Calculated properties

## NiFeRh₂Zr₈ (No. 89), 1 + 1 superlattice
LAK results
remark: doubtful: it includes the strain energy of another functional's geometry
energy of formation: -0.2 eV/atom

## BiNbTi (No. 129)
PBEsol results
volume: 19 Å³/atom

## Pd5Pt5Ru2 (Pmma), 2 + 2 superlattice
PBEsol results
energy of formation: 0.1 eV/atom

## YScN2 (P4/mmm), 1 + 1 superlattice
HSE06 results
energy of formation: -1.9 eV/atom

## ZnCoSc (No. 74)
r2SCAN results
density of states within about 0.4 eV of the Fermi level: 0.801 states/eV per atom

## Cs2CAs2 (C2/m)
r²SCAN+D3(BJ) results
remark: doubtful
hole mass (harmonic mean over directions): 1.369 m_e

## Co₂AsTe₂, two-dimensional (2D) nanosheet, two layers, turned 180°, Te over Co
HSE06+D3(BJ) results
remark: doubtful
work function: 5.0 eV

## ordered Ag₂Si₀.₅Ge₀.₅STe₂ (No. 8), 1 + 1 superlattice
HSE06 results
volume: 28 Å³/atom